Simulation summary

## Mo2S3Se, sheet, +1% biaxial strain in its plane
PBEsol results
remark: doubtful
electron affinity (EA): 3.99 eV

## Nd2MnO4 (space group I4/mmm)
SevenNet-0 (machine-learned potential) results
remark: doubtful: it relaxed to a cell whose proportions differ from the given one's by over 8%
C44: 26.26 GPa
Poisson's ratio ν_H in the Hill approximation: 0.326
polycrystalline longitudinal sound velocity: 5.269 km s⁻¹
polycrystalline transverse sound velocity: 2.675 km s⁻¹
elastic Debye temperature θ_D: 366.4 K

## InSb-IV (space group Cmcm)
PBEsol results
volumetric mass density: 7.268 g/cm³
nearest-neighbor distance averaged over all atoms: 2.994 Å
unit-cell parameter a: 6.021 Å
cell length b: 6.236 Å
unit cell dimension c: 17.27 Å
minimum pair distance r_min around In sites: 3.011 Å
experiment: InSb (cubic, F-43m): density = 5.789 g/cm³ (single crystal, 298 K)

## Ti4CN2 (space group I4/mmm)
PET-MAD-S 1.6 (machine-learned potential) results
Hill shear modulus: 138.7 GPa
E_VRH: 338.8 GPa
C11: 428.1 GPa
C12: 104.5 GPa
C13: 94.92 GPa
C33: 382.3 GPa

## lead zirconium oxide (space group P4mm)
r2SCAN+rVV10 results
CBM effective mass: 0.33 m0

## MnFe2Pd4Ni5 (space group Pmm2), +2.4% biaxial strain in the (100) plane, other dimensions held
PBEsol results
nearest-neighbor distance averaged over all atoms: 2.553 Å
smallest first-neighbour distance of manganese: 2.627 Å
longest Mn bond length in the first coordination shell: 2.831 Å

## CuZn6O7 (space group R3m)
rev-vdW-DF2 results
remark: doubtful: it includes the strain energy of another functional's geometry
ΔE_f: -1.42 eV per atom

## tellurium-I, +0.75% biaxial strain in the (0001) plane
PBE+D3(BJ) results
unit-cell parameter a: 4.347 Å
unit cell dimension c: 5.933 Å
volumetric mass density: 6.546 g/cm³
nearest-neighbor distance averaged over all atoms: 2.912 Å
smallest first-neighbour distance of tellurium: 2.912 Å
longest Te bond length in the first coordination shell: 2.912 Å
experiment: unstrained Te (A8, P3121): a = 4.46, c = 5.93 Å; unstrained Te (hexagonal-rhombohedral, P3121): density = 6.24 g/cm³ (293 K)

## ordered Na0.5Li1.5Se (space group Cmme)
PBEsol results
ΔE_f: -0.91 eV per atom

## NaLaTi2O6 (space group P4/mmm), +3.6% shear strain between [100] and [001]
PBE results
nearest-neighbor distance averaged over all atoms: 2.092 Å
smallest first-neighbour distance of titanium: 1.894 Å
longest Ti bond length in the first coordination shell: 2.042 Å

## AlB3N4 (space group Pmm2), at 8 GPa
optB88-vdW results
remark: doubtful
harmonic average of the effective mass of holes over crystal directions: 1.194 m0

## ordered MoSe1.5Te0.5 (space group P3m1), +0.75% uniaxial strain along [0001]
PET-MAD-S 1.6+D3(BJ) (machine-learned potential) results
mean atomic volume: 21.9 Å3/atom